Q: What does RPBE ΔSCF on r2SCAN+rVV10 geometries give for a surface Ru atom (bonded to 9 Ru, and to S of the adsorbate; level with the adsorbate-free surface's top heavy atom; one of 2 alike) beside reacted SOCl2 (split into OS (on Ru) and 2 × Cl (on Ru)) on clean (0001) surface of ruthenium (coverage = 0.99/nm2) (remark: other products may be lower)?
A: The core-level Ru 3d5/2 binding energy (from the Fermi level, calibrated to one measured line) is 279.66 eV and the core-level Ru 3d5/2 binding-energy shift (relative to the substrate's own line) is -0.34 eV.